| Formula | System | Method | Remark | Result |
|---|---|---|---|---|
| O vacancy with added N near the SiO2/Si(001) interface (model 3) | depth in Si = 0.3 Å, relative to interface 1 | HSE06 hybrid DFT | one site in one model; not checked against measurements | energy change on passivation, with atoms exchanged with N2 molecules and the Fermi level at the centre of the silicon band gap (negative if energy is released) -0.81 eV; ΔE_rxn for passivation (NH3 in, 3/2 H2 out, EF at Si midgap, neg. = exothermic) 0.30 eV |
| defect complex of an oxygen vacancy and an added nitrogen atom near the a-HfO2/a-In2O3 heterointerface | within non-crystalline In2O3, 2.4 Å from interface no. 1 | r2SCAN meta-GGA | one site in one model; a lower structure may be missing; includes a wider rearrangement of the stack; not checked against measurements | energy change on passivation, atoms exchanged with N2 molecules, Fermi level at midgap of amorphous In2O3 (negative if exothermic) 1.60 eV; reaction energy for passivating the defect with NH3 and liberating 3/2 H2, Fermi level at the middle of the amorphous In2O3 band gap (exothermic negative) 2.59 eV |
| an O vacancy with added N near the interface of SiO2 on the polar faces of 4H-SiC | 0.9 Å into the amorphous SiO2 from interface 1, the Si face, (0001), of 4H-SiC against SiO2 | HISS | one site in one model; not checked against measurements | passivation reaction energy Er w.r.t. N2 molecules, with the Fermi energy at the centre of the 4H-SiC band gap (negative values exothermic) -0.87 eV; ΔEr of passivation by NH3 releasing 3/2 H2 (ΔEr < 0 exothermic), EF = midgap of 4H-SiC 0.35 eV |
| V_O with added N near the a-SiO2/a-InGaZnO4 interface (model 2) | within non-crystalline InGaZnO4, 0.5 Å from interface no. 1 | HISS | one site in one model; includes a wider rearrangement of the stack; a lower structure may be missing; an unsure charge correction; not checked against measurements | energy change on passivation, atoms exchanged with N2 molecules, Fermi level at midgap of amorphous InGaZnO4 (negative if exothermic) 1.46 eV; reaction energy for passivating the defect with NH3 and liberating 3/2 H2, Fermi level at the middle of the amorphous InGaZnO4 band gap (exothermic negative) 2.69 eV |
| O vacancy plus N close to the interface between amorphous Al2O3 and β-phase Ga2O3(-201) | β-Ga2O3, d = 1.1 Å from interface 1 | HISS | one site in one model; not checked against measurements | passivation reaction energy (negative if exothermic) exchanging atoms with N2 molecules (Fermi level at mid-gap of β-Ga2O3) 0.79 eV; passivation reaction energy (negative if exothermic) from NH3, releasing 3/2 H2 (Fermi level at mid-gap of β-Ga2O3) 2.02 eV |